clean Cu2O(111) surface, ordered monolayer of the amine C18H39N (R-NH2 → RNH2*, R = octadecyl)
functional: r2SCAN+rVV10 on rev-vdW-DF2 geometries
remark: not checked against measurements; a non-stoichiometric surface may be more stable; a small difference, which magnifies errors; at one density or more, not every molecule is bonded to the surface; at one density or more, includes a rearrangement of the surface
incremental reaction energy per added molecule (3.23 → 4.84 nm⁻², negative if exothermic): -2.2 eV

clean Cu(111), inhibitor layer of pyridine (bound by pyridine → C5H4N* + ½ H2), 1.48 nm² supercell
functional: RPBE//r2SCAN+rVV10
remark: r2SCAN+rVV10 missed its lab check on layers' densities and losses; the full layer is unfavourable at 200 °C and 100 Pa
reaction energy per molecule for raising the grafting density from 4 to 4.7 nm⁻²: 2.33 eV
reaction energy per molecule for raising the grafting density from 4.7 to 5.4 nm⁻²: 3.58 eV

amorphous MoO3, OH coverage 4.1 nm⁻² (native MoOx model), inhibitor layer of ethanol (bound by EtOH + OH* → C2H5O* + H2O), 1.46 nm² supercell
functional: optB88-vdW//r2SCAN+rVV10
remark: r2SCAN+rVV10 missed its lab check on layers' densities and losses; one patch of a glass that a learned potential made
reaction energy per molecule for raising the grafting density from 0 to 0.7 nm⁻²: -0.41 eV
reaction energy per molecule for raising the grafting density from 0.7 to 1.4 nm⁻²: -0.23 eV
reaction energy per molecule for raising the grafting density from 1.4 to 2 nm⁻²: -0.13 eV
reaction energy per molecule for raising the grafting density from 2 to 2.7 nm⁻²: -0.11 eV
reaction energy per molecule for raising the grafting density from 2.7 to 3.4 nm⁻²: -0.16 eV
reaction energy per molecule for raising the grafting density from 3.4 to 4.1 nm⁻²: 0.28 eV

clean Pt(111), inhibitor layer of butanethiol (bound by BuSH → C4H9S* + ½ H2), 1.67 nm² supercell
functional: rev-vdW-DF2//r2SCAN+rVV10
remark: r2SCAN+rVV10 missed its lab check on layers' densities and losses
reaction energy per molecule for raising the grafting density from 4.2 to 4.8 nm⁻²: -0.68 eV
reaction energy per molecule for raising the grafting density from 4.8 to 5.4 nm⁻²: -0.69 eV
reaction energy per molecule for raising the grafting density from 5.4 to 6 nm⁻²: 0.09 eV

bare monoclinic WO3(001), ordered monolayer of the alcohol C18H38O (R-OH → RO* + H*, R = octadecyl, H* on a surface anion)
functional: BEEF-vdW on rev-vdW-DF2 geometries
remark: not checked against measurements; a small difference, which magnifies errors; at one density or more, protons moved, so the layer isn't quite the equation's product
incremental reaction energy per added molecule (1.84 → 3.69 nm⁻², negative if exothermic): -2.1 eV

pristine m-HfO2(-111), ordered monolayer of the thiol C7H8S (R-SH → RS* + H*, R = benzyl, H* on a surface anion)
functional: rev-vdW-DF2
remark: not checked against measurements; a small difference, which magnifies errors; at one density or more, protons moved, so the layer isn't quite the equation's product
incremental reaction energy per added molecule (2.29 → 4.58 nm⁻², negative if exothermic): -1.1 eV

bare anatase TiO2(101), ordered monolayer of the amine C12H27N (R-NH2 → RNH2*, R = dodecyl)
functional: rev-vdW-DF2
remark: not checked against measurements; a small difference, which magnifies errors
incremental reaction energy per added molecule (2.58 → 3.45 nm⁻², negative if exothermic): -1.9 eV
incremental reaction energy per added molecule (3.45 → 5.17 nm⁻², negative if exothermic): -1.9 eV

amorphous SiO2 surface with an OH density of 4.1 nm⁻², inhibitor layer of 1,2,4-triazole (bound by triazole + OH* → C2H2N3* + H2O), 1.45 nm² supercell
functional: r2SCAN+rVV10
remark: this method missed its lab check on layers' densities and losses; one patch of a glass that a learned potential made; the slab has a lower form; this layer may not form
reaction energy per molecule for raising the grafting density from 0 to 0.7 nm⁻²: 0.08 eV
reaction energy per molecule for raising the grafting density from 0.7 to 1.4 nm⁻²: 0.65 eV
reaction energy per molecule for raising the grafting density from 1.4 to 2.1 nm⁻²: 0.34 eV
reaction energy per molecule for raising the grafting density from 2.1 to 2.8 nm⁻²: 0.67 eV

amorphous Al2O3 surface with an OH density of 7.2 nm⁻², inhibitor layer of chlorotrimethylsilane (bound by SiMe3Cl + H* → SiC3H9* + HCl), 1.11 nm² supercell
functional: rev-vdW-DF2//r2SCAN+rVV10
remark: r2SCAN+rVV10 missed its lab check on layers' densities and losses; one patch of a glass that a learned potential made; the slab has a lower form
reaction energy per molecule for raising the grafting density from 0 to 0.9 nm⁻²: -0.33 eV
reaction energy per molecule for raising the grafting density from 0.9 to 1.8 nm⁻²: -0.34 eV
reaction energy per molecule for raising the grafting density from 1.8 to 2.7 nm⁻²: -0.21 eV
reaction energy per molecule for raising the grafting density from 2.7 to 3.6 nm⁻²: 0.53 eV

amorphous Ta2O5 surface with an OH density of 4.7 nm⁻², inhibitor layer of (dimethylamino)trimethylsilane (bound by SiMe3(NMe2) + H* → SiC3H9* + C2H7N), 1.27 nm² supercell
functional: optB88-vdW//r2SCAN+rVV10
remark: r2SCAN+rVV10 missed its lab check on layers' densities and losses; one patch of a glass that a learned potential made; the slab has a lower form
reaction energy per molecule for raising the grafting density from 0 to 0.8 nm⁻²: -1.23 eV
reaction energy per molecule for raising the grafting density from 0.8 to 1.6 nm⁻²: -1.23 eV
reaction energy per molecule for raising the grafting density from 1.6 to 2.4 nm⁻²: -1.23 eV
reaction energy per molecule for raising the grafting density from 2.4 to 3.1 nm⁻²: -1.22 eV
reaction energy per molecule for raising the grafting density from 3.1 to 3.9 nm⁻²: -0.63 eV
reaction energy per molecule for raising the grafting density from 3.9 to 4.7 nm⁻²: 1.71 eV

clean Au(111), ordered monolayer of the thiol C10H5F17S (R-SH → RS* + ½ H2, R = 1H,1H,2H,2H-perfluorodecyl)
functional: BEEF-vdW on rev-vdW-DF2 geometries
remark: not checked against measurements; without the metal adatoms that real thiolates bind; without the herringbone reconstruction; a small difference, which magnifies errors
incremental reaction energy per added molecule (2.29 → 2.75 nm⁻², negative if exothermic): -0.9 eV
incremental reaction energy per added molecule (2.75 → 3.43 nm⁻², negative if exothermic): -1.4 eV

clean TiN(100) surface, ordered monolayer of the amine C8H19N (R-NH2 → RNH2*, R = octyl)
functional: BEEF-vdW on rev-vdW-DF2 geometries
remark: not checked against measurements; a small difference, which magnifies errors
incremental reaction energy per added molecule (3.20 → 3.74 nm⁻², negative if exothermic): 0.6 eV
incremental reaction energy per added molecule (3.74 → 4.48 nm⁻², negative if exothermic): -1.9 eV

bare Co(0001), ordered monolayer of the thiol C2H6S (R-SH → RS* + ½ H2, R = ethyl)
functional: BEEF-vdW on rev-vdW-DF2 geometries
remark: not checked against measurements; a small difference, which magnifies errors
incremental reaction energy per added molecule (3.81 → 4.76 nm⁻², negative if exothermic): -1.2 eV
incremental reaction energy per added molecule (4.76 → 5.44 nm⁻², negative if exothermic): -1.3 eV

clean W(110), inhibitor layer of butylphosphonic acid (bound by BuPO3H2 → PC4H10O3* + ½ H2), 1.48 nm² supercell
functional: rev-vdW-DF2//r2SCAN+rVV10
remark: r2SCAN+rVV10 missed its lab check on layers' densities and losses
reaction energy per molecule for raising the grafting density from 4 to 4.7 nm⁻²: -2.33 eV

clean Ru(0001), inhibitor layer of (3-aminopropyl)triethoxysilane (bound by APTES → SiC9H22NO3* + ½ H2), 1.57 nm² supercell
functional: RPBE//r2SCAN+rVV10
remark: r2SCAN+rVV10 missed its lab check on layers' densities and losses
reaction energy per molecule for raising the grafting density from 0 to 0.6 nm⁻²: 0.49 eV
reaction energy per molecule for raising the grafting density from 0.6 to 1.3 nm⁻²: 1.65 eV
reaction energy per molecule for raising the grafting density from 1.3 to 1.9 nm⁻²: 2.52 eV

Si(111) with every atop Si site capped by one H atom, ordered monolayer of the alkyne C8H6 (Si-H* + R-C≡CH → Si-CH=CHR*, R = phenyl)
functional: r2SCAN+rVV10 on rev-vdW-DF2 geometries
remark: not checked against measurements; a small difference, which magnifies errors
incremental reaction energy per added molecule (3.13 → 3.91 nm⁻², negative if exothermic): -3.0 eV
incremental reaction energy per added molecule (3.91 → 5.21 nm⁻², negative if exothermic): -2.0 eV

clean Mo(110), inhibitor layer of octylphosphonic acid (bound by OctPO3H2 → PC8H18O3* + ½ H2), 1.54 nm² supercell
functional: r2SCAN+rVV10
remark: this method missed its lab check on layers' densities and losses
reaction energy per molecule for raising the grafting density from 0 to 0.7 nm⁻²: -3.55 eV
reaction energy per molecule for raising the grafting density from 0.7 to 1.3 nm⁻²: -3.48 eV
reaction energy per molecule for raising the grafting density from 1.3 to 2 nm⁻²: -3.23 eV
reaction energy per molecule for raising the grafting density from 2 to 2.6 nm⁻²: -3.10 eV
reaction energy per molecule for raising the grafting density from 2.6 to 3.3 nm⁻²: -3.62 eV
reaction energy per molecule for raising the grafting density from 3.3 to 3.9 nm⁻²: -3.85 eV

β-Si3N4(0001) with 6.0 OH and 6.0 NH per nm², ordered monolayer of the silanetriol C18H40O3Si (O-H* + R-Si(OH)3 → O-Si(OH)2R* + H2O, R = octadecyl)
functional: r2SCAN+rVV10 on rev-vdW-DF2 geometries
remark: not checked against measurements; the silanes aren't cross-linked; a small difference, which magnifies errors
incremental reaction energy per added molecule (2.00 → 4.00 nm⁻², negative if exothermic): -1.5 eV

clean C54-TiSi2(001) surface, inhibitor layer of acetylacetone (enol) (bound by Hacac → C5H7O2* + H*), 1.57 nm² supercell
functional: rev-vdW-DF2//r2SCAN+rVV10
remark: r2SCAN+rVV10 missed its lab check on layers' densities and losses; the slab has a lower form
reaction energy per molecule for raising the grafting density from 0 to 0.6 nm⁻²: -2.90 eV
reaction energy per molecule for raising the grafting density from 0.6 to 1.3 nm⁻²: -2.91 eV
reaction energy per molecule for raising the grafting density from 1.3 to 1.9 nm⁻²: -2.52 eV
reaction energy per molecule for raising the grafting density from 1.9 to 2.6 nm⁻²: -2.62 eV
reaction energy per molecule for raising the grafting density from 2.6 to 3.2 nm⁻²: 0.29 eV